Computed values

Q: What does r2SCAN+rVV10 give for Mg3Pd4Si in P4/mmm?
A: The average volume per atom is 15.1 Å³ per atom.

Task: estimate the r²SCAN result for perovskite BaSnO3.
Answer: surface oxygen vacancy formation energy 2.49 eV